formula  symmetry  theory  result
TlGeCl3  P212121  HSE06 with spin-orbit coupling where it matters, at 300 K  HSE06 hole DOS mass 1.49 mₑ
orthorhombic ZnAl$_{2}$P$_{2}$S  Pmn2$_{1}$  HSE06  HSE06 hole DOS mass 1.14 mₑ; valence-band N$_{v}$*K* at the HSE06 level 3.6; HSE06 hole effective mass along the lightest direction 0.21 mₑ; smallest HSE06-calculated vertical energy distance from the hole band to the next band near the VB edge 0.12 eV; assured p-type complexity factor at the HSE06 level 3.6; assured HSE06 hole DOS effective mass 1.14 mₑ
NaCl-type MgSe  -  HSE06 with spin-orbit coupling where it matters, at 300 K  HSE06 hole DOS mass 1.47 mₑ
orthorhombic CaMg$_{2}$Te$_{3}$  Pnnm  HSE06 with spin-orbit coupling where it matters, at 300 K  HSE06 hole DOS mass 0.87 mₑ